Simulation summary

| formula | case | functional | remark | quadrupole coupling C_Q of ¹⁷O [MHz] | field-gradient asymmetry η |
|---|---|---|---|---|---|
| amorphous InGaZnO4 of low density (5.53 g/cm³) | O atom (bonded to 2 In and 1 Zn; 3.68 Å from the defect) at an O vacancy (charge 0; the missing O was bonded to 2 In and 1 Zn; nearest metals In at 1.6 Å, In at 1.9 Å, Zn at 3.4 Å, Zn at 3.4 Å and Zn at 3.5 Å) | r2SCAN | such values missed their lab check; a learned potential made the glass | 5.45 | 0.49 |